Crystal  Symmetry  System  Theory  Result  observed
Na₂LiRhCl₆  R3  neutral native Rh interstitial, periodic cell with 30 atoms  HSE  calculated maximum gap around the Fermi energy 1.713 eV; calculated highest occupied to lowest unoccupied eigenvalue gap 1.713 eV; net spin magnetic moment per cell 1 Bohr magnetons; highest spin moment of any atom 1.583 Bohr magnetons  -
In₅PAsSb₃  Imm2  (010) surface plane, 4.5 Å thick  GGA-PBEsol  surface formation energy 0.4 J m⁻²  -
CuInS2  Pnma  (010) surface, 9.5 Å film  N12  EA 4.5 eV  CuInS2 (chalcopyrite, I-42d): electron affinity = 4.04 eV
NpRu₂Si₂  I4/mmm  (100) surface plane, 8.2 Å thick  DFT-LDA  workfunction 4.6 eV  -
Ca₂ScCu₉  C2/m  (100) surface plane, 4.1 Å thick  r²SCAN  surface formation energy 1.1 J m⁻²  -
LaZn₂GaGe  Imm2  (010) surface plane, 6.4 Å thick  r²SCAN  workfunction 4.0 eV  -
monoclinic magnesium tungstate  -  Cu incorporated on the Mg sublattice, doped with 12.5% copper  r²SCAN  net spin magnetic moment per cell 1 Bohr magnetons; highest spin moment of any atom 0.721 Bohr magnetons  -
double perovskite Ba₂YSbO₆  Fm3̄m  Mo incorporated on the Sb sublattice, sublattice concentration 1/4  DFT-LDA  net spin magnetic moment per cell 1 Bohr magnetons; highest spin moment of any atom 0.660 Bohr magnetons  -
dicalcium aluminate  Ima2  As incorporated on the O sublattice (site 1 of 3), doped with 10% arsenic  DD-RSH-CAM  calculated highest occupied to lowest unoccupied eigenvalue gap 2.822 eV; net spin magnetic moment per cell 1 Bohr magnetons; highest spin moment of any atom 0.523 Bohr magnetons  -
m-lanthanum vanadate  -  In incorporated on the vanadium sublattice, doped with 12.5% indium  r²SCAN+D3(BJ)-ATM  net spin magnetic moment per cell 2 Bohr magnetons; highest spin moment of any atom 0.791 Bohr magnetons  -
InCrO3  R-3  -  GGA-PBEsol  bulk modulus K 193 GPa  -
Bi₂Te₂Se  P2₁/m  (100) surface plane, 12.3 Å thick  HSE  mean nearest-neighbour distance 2.871 Å; slab thickness d between the centres of the outermost atoms 11.29 Å; minimum interatomic distance 2.743 Å  -